Simulation summary

TiGeSi2O8 (space group P3m1) / PBEsol / electron band mass 4.25 mₑ
Ag3NbSe4 (space group P-43m) / PET-OMAD-S (machine-learned potential) / volume per atom 28.2 Å3/atom
ordered In0.25Ga0.75Se0.75S0.25 (space group P3m1), shear strain of +1.5% between the [11-20] and [0001] directions / PBE+D3(BJ) / mh* (harmonic average over directions) 0.206 mₑ / strain-induced change in total energy 0.181 meV/atom / shear stress τ 0.158 GPa
Ta2Mo3Co3 (space group Amm2) / r2SCAN / DOS within ~0.2 eV of EF 1.177 states/eV per atom
Sr2RuSnO6 (space group C2/m) / PBEsol (remark: doubtful: it includes the strain energy of another functional's geometry) / E_form -2.07 eV/atom
BAlNP (space group R3m), +2% biaxial strain in (0001), no Poisson relaxation / HSE06@PBE / computed band gap Eg 1.76 eV
wurtzite SiGe (space group P63mc), +1% uniaxial strain along [1-100] / HSE06@PBE / computed Eg (direct) 0.862 eV
gamma-MoC (space group P-6m2), at 12 GPa / PBE / relative volume change -3.183 %
Ir3Pd (space group Pm-3m), lattice parameters set to Ni3Pd values / PBEsol / Poisson's ratio from the Hill-averaged bulk and shear moduli 0.326 / polycrystalline P-wave velocity 7.244 km/s / transverse elastic wave velocity in the polycrystal 3.678 km/s / Debye temperature (elastic) 543.1 K
ordered Sn0.5Ge0.5Te (space group C2/m), chemically ordered, R-3m / LDA / computed band gap Eg 0.20 eV
ordered NbTi3Si3.5Ge0.5 (space group Pmmm), 2 GPa / optB88-vdW / DOS within ~0.4 eV of EF 0.608 states/eV per atom
CdS (space group P63mc) / HSE06 / computed Eg (direct) 2.262 eV [observed: CdS (β, zincblende, F-43m): band gap = 2.5 eV]
Ti2NbVO8 (space group Pmmm) / LDA / DOS within ~0.4 eV of EF 0.441 states/eV per atom / electron spin polarization in an energy window around EF 53.43 % / largest local magnetic moment (spin contribution) 0.976 μB
Pb2RuSnO6 (space group C2/m) / r2SCAN / magnetic moment per atom 0.20 Bohr magnetons per atom
V2Te3 (space group R-3) / LDA / DOS within ~0.2 eV of EF 1.053 states/eV per atom / electron spin polarization in an energy window around EF 64.83 % / largest local magnetic moment (spin contribution) 1.868 μB
Cs2SiF6 (space group Fm-3m), -2% [111] uniaxial strain / PBEsol / lattice parameter along the a axis 8.833 angstrom / calculated density 3.933 g/cc / nearest-neighbor distance averaged over all atoms 2.024 angstrom / shortest F nearest-neighbour distance 1.708 angstrom / maximum distance from F to its first-shell neighbors 1.708 angstrom / avg. transverse strain εT 0.691 % [observed: unstrained Cs2SiF6 (K2PtCl6 type (J1_1), Fm-3m): a = 8.89 Å]
InBCO, sheet / SevenNet-l3i5 (machine-learned potential) (remark: without LO-TO splitting) / highest optical phonon frequency at Γ 782 cm-1
ordered InAs0.75P0.25 (space group P-43m) / PBE / lattice parameter along the a axis 6.130 angstrom / calculated density 5.155 g/cc / nearest-neighbor distance averaged over all atoms 2.631 angstrom
MoNBr (space group Cmmm), at 6 GPa / HSE06 / computed band gap Eg 0.00 eV
Al5PAs4 (space group R3m) / PBE / calculated density 3.364 g/cc / nearest-neighbor distance averaged over all atoms 2.450 angstrom / lattice parameter along the a axis 4.021 angstrom / unit-cell parameter c 49.25 angstrom / average distance from the Al site to its 4 nearest neighbors 2.463 angstrom
ordered Rb0.5Na0.5PbBr3 (space group P4/mmm), lattice parameters set to RbNaPb2Cl6 values / LDA / nearest-neighbor distance averaged over all atoms 2.968 angstrom / average distance from the Br site to its 2 nearest neighbors 2.749 angstrom
ordered HfS1.75Se0.25 (space group P3m1) / SevenNet-l3i5+D3(BJ) (machine-learned potential) (remark: without LO-TO splitting) / highest optical phonon frequency at Γ 353 cm-1
ordered Ga0.5Al0.5P (space group P-4m2), -1% (001) biaxial strain / revPBE / volume per atom 21.2 Å3/atom
CdZn2O3 (space group Imm2), -0.75% (100) biaxial strain / PBE+D4 / volume per atom 13.4 Å3/atom
Mn2CoPtNi4 (space group Pmm2) / PBEsol / magnetic moment per atom 1.11 Bohr magnetons per atom
NaYGe2O6 (space group P4/mmm), at 4 GPa / PBEsol / lattice parameter along the a axis 3.690 angstrom / unit-cell parameter c 7.475 angstrom / calculated density 5.760 g/cc / nearest-neighbor distance averaged over all atoms 1.991 angstrom
BAl3Sb4 (space group Amm2) / PBEsol / computed band gap Eg 0.00 eV
Ta2CrV2N5 (space group P3m1), +1% [0001] uniaxial strain / r2SCAN / DOS within ~0.2 eV of EF 0.237 states/eV per atom
HfZrCN (space group P4/mmm) / MS2 / volume per atom 12.1 Å3/atom
PdAu3Sn2 (space group C2/m), +1.5% biaxial strain in the (001) plane / PBE / DOS within ~0.4 eV of EF 0.388 states/eV per atom / strain-induced change in total energy 1.452 meV/atom / mean in-plane stress σ∥ (positive = tensile) 0.738 GPa
Cd2Bi2S4IBr (space group Cm) / r2SCAN / lattice parameter along the a axis 13.26 angstrom / b lattice parameter 4.071 angstrom / unit-cell parameter c 9.815 angstrom / calculated density 6.136 g/cc / nearest-neighbor distance averaged over all atoms 2.664 angstrom / β angle of the conventional unit cell 92.43 degrees
ZnSO4 (space group F-43m), 1.5 GPa / PBEsol / computed band gap Eg 4.47 eV